First-principles data

Within r2SCAN molecular dynamics, one impact of a neutral 25 eV Ar atom on initially bare TiN(100), after adding 8.4 O per nm² (normal incidence, impact parameter 1.91 Å to O (0.2 Å above the top) and 0.89 Å to N (2.0 Å below the top), slab at 0 K, at the instant of peak force on the projectile) (remark: one trajectory, not a mean) is found to have a force on the incident particle of 35.3 eV/Å, a nearest-neighbour projectile–Ti separation d$_{NN}$ of 1.65 Å, a projectile position along the inward surface normal, with the highest host atom as zero of 0.87 Å and a projectile kinetic energy of 6.17 eV.

One impact of a neutral 25 eV Ar atom on amorphous SiO$_{2}$ carrying 2.1 Me3SiO and 2.1 OH per square nanometre (normal incidence, impact parameter 1.65 Å to H (1.5 Å above the top) and 0.92 Å to O (1.2 Å below the top), slab at 0 K, at the instant of peak force on the projectile) was studied in r2SCAN molecular dynamics (remark: one trajectory, not a mean; a learned potential made the glass), where its force on the incident particle equals 17.8 eV/Å, its nearest-neighbour projectile–O separation d$_{NN}$ equals 1.77 Å and its projectile position along the inward surface normal, with the highest host atom as zero equals 0.10 Å.